formula, symmetry, system, theory, remark, result
BiOF, R-3m, -3.6% biaxial strain in the (0001) plane, PBEsol, -, "energy relative to the unstrained cell 22.70 meV/atom; mean in-plane stress, positive in tension -6.529 GPa"
VTiCN, P4/mmm, -1% uniaxial strain along [001], PET-OMAD-S (machine-learned potential), -, "energy relative to the unstrained cell 1.647 meV/atom; uniaxial stress, positive in tension -5.992 GPa"
Ba2LaNbO6, C2/m, +3% uniaxial strain along [001], PET-OMAD-S (machine-learned potential), -, "energy relative to the unstrained cell 6.318 meV/atom; uniaxial stress, positive in tension 4.190 GPa"
NiSi3P4, I-42m, +1.5% biaxial strain in the (110) plane, SevenNet-l3i5+D3(BJ) (machine-learned potential), -, "energy relative to the unstrained cell 2.981 meV/atom; mean in-plane stress, positive in tension 1.912 GPa"
TiS, P6_3/mmc, "+3% uniaxial strain along [11-20], other dimensions held", SevenNet-0 (machine-learned potential), -, "energy relative to the unstrained cell 7.061 meV/atom; uniaxial stress, positive in tension 4.928 GPa"
YNi2Si2, I4/mmm, "+2.25% biaxial strain in the (001) plane, other dimensions held", MACE-MPA-0 (machine-learned potential), -, "energy relative to the unstrained cell 12.01 meV/atom; mean in-plane stress, positive in tension 5.397 GPa"
pyrochlore Lu2Ti2O7, -, -1% biaxial strain in the (001) plane, MACE-MPA-0 (machine-learned potential), -, "energy relative to the unstrained cell 2.908 meV/atom; mean in-plane stress, positive in tension -4.106 GPa"
CoNi3Si8, Cmmm, +6.75% shear strain between [100] and [001], GFN1-xTB (tight binding), -, energy relative to the unstrained cell 1.844 meV/atom; shear stress 0.631 GPa
In2O3, Pbca, +1.5% shear strain between [100] and [001], r2SCAN, -, energy relative to the unstrained cell 0.706 meV/atom; shear stress 1.201 GPa
MgZnO2, P-4m2, +0.5% biaxial strain in the (001) plane, PET-MAD-S 1.6 (machine-learned potential), -, "energy relative to the unstrained cell 0.188 meV/atom; mean in-plane stress, positive in tension 0.489 GPa"
TaNbC2, P-6, -0.8% biaxial strain in the (0001) plane, PET-MAD-S 1.6 (machine-learned potential), -, "energy relative to the unstrained cell 2.808 meV/atom; mean in-plane stress, positive in tension -4.637 GPa"
PtNi5, Cmmm, +1% uniaxial strain along [001], MACE-MPA-0 (machine-learned potential), -, "energy relative to the unstrained cell 0.589 meV/atom; uniaxial stress, positive in tension 1.624 GPa"
NbWAs2P2, Cm, +1.5% uniaxial strain along [001], PET-OMat-S (machine-learned potential), -, "energy relative to the unstrained cell 2.094 meV/atom; uniaxial stress, positive in tension 3.082 GPa"
GeBiSbTe4, C2/m, +1% biaxial strain in the (010) plane, r2SCAN, -, "energy relative to the unstrained cell 1.598 meV/atom; mean in-plane stress, positive in tension 0.773 GPa"
Ti4Si3Ge, P2/m, -1.6% uniaxial strain along [001], SevenNet-l3i5 (machine-learned potential), doubtful, "energy relative to the unstrained cell 0.878 meV/atom; uniaxial stress, positive in tension -1.101 GPa"
AgAuCu3Al5, Cm, -1% biaxial strain in the (100) plane, PET-OMat-S (machine-learned potential), -, "energy relative to the unstrained cell 1.719 meV/atom; mean in-plane stress, positive in tension -1.779 GPa"